First-principles data

At the the study of adsorption in HSE06+D4 (starting from r2SCAN's structures) level, the (1 1 0) surface plane of Ta2WOs [Fm-3m, cubic] shows an energy change on hydrogen adsorption using the HSE06 hybrid functional with Grimme's D4 dispersion of -1.22 eV.
According to the study of adsorption in HSE06+D4 (starting from r2SCAN's structures), the (010) surface of MoAl2 [Cmcm] has an energy change on hydrogen adsorption using the HSE06 hybrid functional with Grimme's D4 dispersion of -0.34 eV, an energy change on sulfur adsorption using the HSE06 hybrid functional with Grimme's D4 dispersion of -1.96 eV and a HSE06-D4 adsorption energy of H relative to that of S of 1.62 eV.
According to the study of adsorption in HSE06+D4 (starting from r2SCAN's structures), the (0 1 0) surface plane of Ag2CdSiSe2S2 [Pc, monoclinic] (slab: large) (remark: at this coverage) has an energy change on hydrogen adsorption using the HSE06 hybrid functional with Grimme's D4 dispersion of 1.13 eV.
According to the study of adsorption in HSE06+D4 (starting from r2SCAN+rVV10's structures), the (0001) surface plane of Sb2TeSe2 [R-3m, rhombohedral] has an energy change on hydrogen adsorption using the HSE06 hybrid functional with Grimme's D4 dispersion of 0.96 eV.
At the the study of adsorption in HSE06+D4 (starting from r2SCAN's structures) level, the (012) surface of NiPd3Si4 [P21/m] shows an energy change on hydrogen adsorption using the HSE06 hybrid functional with Grimme's D4 dispersion of -0.75 eV, a HSE06-D4 adsorption energy of CO of -0.93 eV and a HSE06+D4 adsorption energy difference ΔE_H* − ΔE_CO* of 0.18 eV.
At the the study of adsorption in HSE06+D4 (starting from r2SCAN's structures) level, the (1 1 0) surface plane of Ta5Mo11 [P4/mmm, tetragonal] shows an energy change on hydrogen adsorption using the HSE06 hybrid functional with Grimme's D4 dispersion of -1.09 eV.
At the the study of adsorption in HSE06+D4 (starting from r2SCAN's structures) level, the (0001) surface plane of PtCu6 [R-3, rhombohedral] shows an energy change on hydrogen adsorption using the HSE06 hybrid functional with Grimme's D4 dispersion of -0.51 eV, a HSE06-D4 adsorption energy of CO of -1.76 eV and a HSE06+D4 adsorption energy difference ΔE_H* − ΔE_CO* of 1.25 eV.
According to the study of adsorption in HSE06+D4 (starting from r2SCAN's structures), the (1 1 0) surface plane of Pt3Ge2 [Cmcm, orthorhombic] has an energy change on hydrogen adsorption using the HSE06 hybrid functional with Grimme's D4 dispersion of -0.42 eV, a HSE06-D4 adsorption energy of CO of -1.14 eV and a HSE06+D4 adsorption energy difference ΔE_H* − ΔE_CO* of 0.72 eV.
According to the study of adsorption in HSE06+D4 (starting from r2SCAN's structures), the (1 1 2) surface plane of LaIr2B2C [I4/mmm, tetragonal] has an energy change on hydrogen adsorption using the HSE06 hybrid functional with Grimme's D4 dispersion of -1.18 eV, an energy change on sulfur adsorption using the HSE06 hybrid functional with Grimme's D4 dispersion of -2.82 eV and a HSE06-D4 adsorption energy of H relative to that of S of 1.64 eV.
At the the study of adsorption in HSE06+D4 (starting from r2SCAN's structures) level, the (1 1 0) surface plane of lithium chromium titanium oxide [Imma, orthorhombic] shows an energy change on hydrogen adsorption using the HSE06 hybrid functional with Grimme's D4 dispersion of -0.42 eV.
At the the study of adsorption in HSE06+D4 (starting from r2SCAN's structures) level, the (-1 1 1) surface plane of CoNi7Si8 [P-1, triclinic] shows an energy change on hydrogen adsorption using the HSE06 hybrid functional with Grimme's D4 dispersion of -0.54 eV, a HSE06-D4 adsorption energy of CO of -1.61 eV and a HSE06+D4 adsorption energy difference ΔE_H* − ΔE_CO* of 1.07 eV.
At the the study of adsorption in HSE06+D4 (starting from r2SCAN's structures) level, the (0001) surface plane of Hf5Rh3 [P63/mcm, hexagonal] shows an energy change on hydrogen adsorption using the HSE06 hybrid functional with Grimme's D4 dispersion of -1.361 eV.
According to the study of adsorption in HSE06+D4 (starting from r2SCAN's structures), the (0 0 1) surface plane of PtAu2 [I4/mmm, tetragonal] has an energy change on hydrogen adsorption using the HSE06 hybrid functional with Grimme's D4 dispersion of -0.116 eV, a HSE06-D4 adsorption energy of CO of -0.78 eV and a HSE06+D4 adsorption energy difference ΔE_H* − ΔE_CO* of 0.66 eV.
At the the study of adsorption in HSE06+D4 (starting from r2SCAN+rVV10's structures) level, the (0001) surface plane of As2Te2Se [R-3m, rhombohedral] shows an energy change on hydrogen adsorption using the HSE06 hybrid functional with Grimme's D4 dispersion of 1.21 eV.
According to the study of adsorption in HSE06+D4 (starting from r2SCAN's structures), the (11-20) surface plane of ZnInAsTe [R3m, rhombohedral] has an energy change on hydrogen adsorption using the HSE06 hybrid functional with Grimme's D4 dispersion of 0.47 eV.
According to the study of adsorption in HSE06+D4 (starting from r2SCAN's structures), the (3 1 -2) surface plane of ordered Mg0.8Zn0.2O [C2/m, monoclinic] has an energy change on hydrogen adsorption using the HSE06 hybrid functional with Grimme's D4 dispersion of 1.467 eV.
At the the study of adsorption in HSE06+D4 (starting from r2SCAN's structures) level, the (02-21) surface plane of ZrTi6Sn4 [R-3m, rhombohedral] shows an energy change on hydrogen adsorption using the HSE06 hybrid functional with Grimme's D4 dispersion of -1.42 eV.
According to the study of adsorption in HSE06+D4 (starting from r2SCAN's structures), the (10-10) surface plane of Hf3Ti2Al3 [P63/mcm, hexagonal] (remark: on one of two sides that nearly tie) has an energy change on hydrogen adsorption using the HSE06 hybrid functional with Grimme's D4 dispersion of -1.37 eV and a HSE06-D4 adsorption energy of H relative to that of N of 2.14 eV.
According to the study of adsorption in HSE06+D4 (starting from r2SCAN's structures), the (0 0 1) surface plane of Hf4BN2 [C2/m, monoclinic] has an energy change on hydrogen adsorption using the HSE06 hybrid functional with Grimme's D4 dispersion of -1.586 eV.
At the the study of adsorption in HSE06+D4 (starting from r2SCAN's structures) level, the (2 1 0) surface plane of TaWSi [Pnma, orthorhombic] shows an energy change on hydrogen adsorption using the HSE06 hybrid functional with Grimme's D4 dispersion of -1.05 eV.
According to the study of adsorption in HSE06+D4 (starting from r2SCAN's structures), the (10-1) surface of Sc2CoSi2 [C2/m] has an energy change on hydrogen adsorption using the HSE06 hybrid functional with Grimme's D4 dispersion of -1.249 eV.
At the the study of adsorption in HSE06+D4 (starting from r2SCAN+rVV10's structures) level, the (221) surface of Cu2HgSnSe3S [Cm] (slab: large) (remark: on one of two sides that nearly tie) shows an energy change on hydrogen adsorption using the HSE06 hybrid functional with Grimme's D4 dispersion of -0.18 eV.
At the the study of adsorption in HSE06+D4 (starting from r2SCAN's structures) level, the (2 1 1) surface plane of Ta6SnSb [Pm-3, cubic] shows an energy change on hydrogen adsorption using the HSE06 hybrid functional with Grimme's D4 dispersion of -1.08 eV, a HSE06-D4 adsorption energy of OH of -1.83 eV and a HSE06+D4 adsorption energy difference ΔE_H* − ΔE_OH* of 0.74 eV.
According to the study of adsorption in HSE06+D4 (starting from r2SCAN+rVV10's structures), the (100) surface of TlNbOBr4 [C2] has an energy change on hydrogen adsorption using the HSE06 hybrid functional with Grimme's D4 dispersion of 0.33 eV.
At the the study of adsorption in HSE06+D4 (starting from r2SCAN's structures) level, the (1 3 0) surface plane of h-ferrosoferric oxide [Cmcm, orthorhombic] shows an energy change on hydrogen adsorption using the HSE06 hybrid functional with Grimme's D4 dispersion of -0.71 eV.
According to the study of adsorption in HSE06+D4 (starting from r2SCAN's structures), the (1 1 7) surface plane of one-dimensional long-period superstructure PdCu3 [P4/mmm, tetragonal] has an energy change on hydrogen adsorption using the HSE06 hybrid functional with Grimme's D4 dispersion of -0.51 eV, a HSE06-D4 adsorption energy of CO of -1.44 eV and a HSE06+D4 adsorption energy difference ΔE_H* − ΔE_CO* of 0.93 eV.
According to the study of adsorption in HSE06+D4 (starting from r2SCAN's structures), the (0 0 1) surface plane of Ta2NbAu2 [I4/mmm, tetragonal] has an energy change on hydrogen adsorption using the HSE06 hybrid functional with Grimme's D4 dispersion of -0.43 eV, a HSE06-D4 adsorption energy of CH3 of 0.81 eV and a HSE06+D4 adsorption energy difference ΔE_H* − ΔE_CH3* of -1.24 eV.
At the the study of adsorption in HSE06+D4 (starting from r2SCAN's structures) level, the (10-10) surface plane of ordered Mg0.125Zn0.875O [P3m1, trigonal] shows an energy change on hydrogen adsorption using the HSE06 hybrid functional with Grimme's D4 dispersion of 0.28 eV.
According to the study of adsorption in HSE06+D4 (starting from r2SCAN's structures), the (10-11) surface plane of ThCu2P2 [P-3m1, trigonal] (slab: large) (remark: at this coverage) has an energy change on hydrogen adsorption using the HSE06 hybrid functional with Grimme's D4 dispersion of 0.92 eV.
According to the study of adsorption in HSE06+D4 (starting from r2SCAN's structures), the (1 3 1) surface plane of Ti3ON [C2/m, monoclinic] has an energy change on hydrogen adsorption using the HSE06 hybrid functional with Grimme's D4 dispersion of -0.92 eV.
According to the study of adsorption in HSE06+D4 (starting from r2SCAN's structures), the (0 0 1) surface plane of ThPSe [P4/nmm, tetragonal] has an energy change on hydrogen adsorption using the HSE06 hybrid functional with Grimme's D4 dispersion of 1.18 eV.
At the the study of adsorption in HSE06+D4 (starting from r2SCAN+rVV10's structures) level, the (11-20) surface of Bi3AsTe3S3 [R3m] (remark: at this coverage) shows an energy change on hydrogen adsorption using the HSE06 hybrid functional with Grimme's D4 dispersion of 0.46 eV.